First-principles data

orthorhombic Li2InNiF8 [Cmmm, No. 65], pressure: 6 GPa / r²SCAN / largest spin moment on one atom 0.892 μB
Cd4GeSiO8 [P2/m], +2.4% biaxial strain in the (010) plane, other dimensions held / HSE06 (remark: doubtful: two programs disagree under PBEsol) / hole mass (harmonic mean over directions) 2.041 m_e
orthorhombic Cs2Cu2ZrTe4 [C222, No. 21], -1.5% (001) biaxial strain / revM11 / theoretical smallest direct gap 6.788 eV
cubic Ru7Co [Fm-3m, No. 225], +1.6% (001) biaxial strain / WC / density of states within about 0.2 eV of the Fermi level 1.107 states/eV per atom